First-principles data

According to DFT (r2SCAN), KAuTe2 (P4/mbm) has a formation enthalpy of -0.62 eV per atom.